DFT results

Formula; Space group; System; Theory; Remark; Result
Ge4Se3S; P-1; P on Se's site, an ordered alloy, on the 2i site with 3 Ge neighbours at a mean 2.56 Å, in the growth that favours it most, with chemical potentials relative to the elements of -0.09 eV for P and -0.48 eV for Se; r2SCAN+rVV10 with HSE06 band edges; not checked against measurements; "defect formation energy of the +1 charge state for E_F at the valence band edge 1.22 eV; defect formation energy of the -1 charge state for E_F at the valence band edge 1.15 eV; defect formation energy with E_F halfway between the VBM and CBM 0.43 eV"
ordered AlSb0.5As0.5; P-4m2; N dopant on an As site, an ordered alloy, in the growth that favours it most, with chemical potentials relative to the elements of -2.87 eV for N and -0.74 eV for As; r2SCAN+rVV10 with HSE06 band edges; not checked against measurements; "defect formation energy of the 0 charge state for E_F at the valence band edge 2.70 eV; defect formation energy with E_F halfway between the VBM and CBM 2.70 eV"
Si2CN4; Aea2; Mn dopant on a Si site, with chemical potentials relative to the elements of -1.38 eV for Mn and -2.98 eV for Si; r2SCAN with HSE06 band edges; "the host itself is unstable; the chemical potentials are unsure; not checked against measurements"; "defect formation energy of the +1 charge state for E_F at the valence band edge 0.86 eV; defect formation energy of the 0 charge state for E_F at the valence band edge 2.05 eV; defect formation energy of the -1 charge state for E_F at the valence band edge 4.27 eV; defect formation energy of the -2 charge state for E_F at the valence band edge 7.66 eV; defect formation energy with E_F halfway between the VBM and CBM 1.39 eV"
galena (PbS); -; Pd interstitial, in the growth that favours it most, with chemical potentials relative to the elements of -0.25 eV for Pd; r2SCAN+rVV10 with HSE06 band edges; "a lower state may be missing; the defect may not keep this charge in a larger cell; not checked against measurements"; defect formation energy of the +2 charge state for E_F at the valence band edge 1.63 eV
bixbyite Sc2O3; -; Pt interstitial, in the growth that favours it most, with chemical potentials relative to the elements of 0 eV for Pt; r2SCAN with HSE06 band edges; "a lower state may be missing; not checked against measurements"; "defect formation energy of the +2 charge state for E_F at the valence band edge 0.34 eV; defect formation energy of the +1 charge state for E_F at the valence band edge 3.12 eV; defect formation energy of the 0 charge state for E_F at the valence band edge 5.45 eV; defect formation energy of the -1 charge state for E_F at the valence band edge 10.57 eV; defect formation energy with E_F halfway between the VBM and CBM 5.45 eV"
MgZnSe2; P-4m2; Re on Mg's site, an ordered alloy, with chemical potentials relative to the elements of 0 eV for Re and 0 eV for Mg; r2SCAN+rVV10 with HSE06 band edges; not checked against measurements; "defect formation energy of the +2 charge state for E_F at the valence band edge 3.26 eV; defect formation energy of the +1 charge state for E_F at the valence band edge 4.23 eV; defect formation energy of the -1 charge state for E_F at the valence band edge 9.49 eV; defect formation energy of the -2 charge state for E_F at the valence band edge 12.94 eV; defect formation energy with E_F halfway between the VBM and CBM 5.70 eV"